Computed values

[optB88-vdW//rev-vdW-DF2] reaction HI* → H* + I* on Ru(0001) precovered with 1.9 chd per nm², 1.59 nm² cell, chd: 1,3-cyclohexadiene (remark: not checked against measurements): reaction energy (each species adsorbed separately) = -2.34 eV
[optB88-vdW//rev-vdW-DF2] dissociation of adsorbed Al(C2H5)2 into adsorbed Al(C2H5) and C2H5 on the Al-terminated Ni2Al3(10-11) surface (remark: this method puts whole depositions too far uphill): reaction energy (each species adsorbed separately) = -0.69 eV
[r2SCAN+rVV10//rev-vdW-DF2] HF* → F* + H* on Rh(100) (remark: not checked against measurements): reaction energy (each species adsorbed separately) = -0.67 eV
[r2SCAN+rVV10//rev-vdW-DF2] O-elimination step cyclo[C(CH2O)CHCHCHCH]* → cyclo[C(CH2)CHCHCHCH]* + O* on an Ir(100) slab (remark: not checked against measurements): reaction energy (each species adsorbed separately) = -0.23 eV
[optB88-vdW//rev-vdW-DF2] elementary step Al(CH3)BrCl* → Al(CH3)Cl* + Br* on D0₂₃-type ZrAl3(110) with Al termination (remark: this method puts whole depositions too far uphill): reaction energy (each species adsorbed separately) = -0.03 eV
[HSE06-D3(BJ)//r2SCAN+rVV10 with a ωB97M-V cluster correction] hydroxylated α-cristobalite SiO2(101) (4.9 OH/nm², single silanols), etch step (*NH)SiF3 + HF(g) + H2O(g) → *NH2 + H2O(g) + SiF4(g) (HF breaking the last Si-N back bond, with H2O as the proton's relay), 1.63 nm² cell (remark: not checked against measurements; the reference surface relaxed to a lower form): reaction energy (from the separated reactants to the separated products) = -0.47 eV, reaction energy (from the separated reactants to the adsorbed products, before desorption) = -1.20 eV
[RPBE//rev-vdW-DF2] SiH3Cl* → SiH2Cl* + H* on Ni/Si-terminated NiSi(111) with 1.9 Me-amd per nm², 1.54 nm² cell, Me-amd: N,N'-dimethylacetamidinate (remark: not checked against measurements; an adsorbed state may be short-lived; the layer rearranges into a higher form than its reference, and a lower one may exist; the search may have missed a lower arrangement of the layer): reaction energy (each species adsorbed separately) = -1.30 eV
[optB88-vdW//rev-vdW-DF2] surface reaction SiH3CH3(a) → CH3(a) + SiH3(a) on Si-terminated TaSi2(10-12) with I preadsorbed at 6.5 atoms nm⁻², 1.53 nm² cell (remark: not checked against measurements; the surface itself rearranges; an adsorbed state may be short-lived; the layer rearranges into a higher form than its reference, and a lower one may exist; the search may have missed a lower arrangement of the layer): reaction energy (each species adsorbed separately) = 1.71 eV
[r2SCAN+rVV10] hydrogen-passivated Si0.5Ge0.5(100)-2×1 surface with a single H bonded to every dimer atom, etch step (*Ge)2(*SiH)Ge• + IF5(g) → (*Ge)2(*SiH)GeF + IF4(g) (the dangling bond taking F from IF5), 1.22 nm² cell (remark: not checked against measurements; one random arrangement of the alloy; other bonds change too): reaction energy (from the separated reactants to the separated products) = -0.74 eV, reaction energy (from the separated reactants to the adsorbed products, before desorption) = -2.38 eV, desorption energy of the gaseous product = 1.64 eV
[optB88-vdW//rev-vdW-DF2] dissociation of adsorbed Al(CH2CHCH2)I into adsorbed AlI and CH2CHCH2 on the Al-terminated NiAl(100) surface (remark: this method puts whole depositions too far uphill): reaction energy (each species adsorbed separately) = -0.71 eV
[optB88-vdW//rev-vdW-DF2] reaction AlH3(N(CH3)3)* → AlH2(N(CH3)3)* + H* on Al/Cu-terminated η2-CuAl(001) (axes b < c < a) (remark: this method puts whole depositions too far uphill): reaction energy (each species adsorbed separately) = 0.20 eV
[rev-vdW-DF2] reaction Al(EtCp)(CH3)2* → Al(CH3)2* + (EtCp)* on Al/Ru-terminated RuAl(110) (remark: this method puts whole depositions too far uphill; an adsorbate's ring lies on the surface, and has nearly left its metal): reaction energy (each species adsorbed separately) = -0.34 eV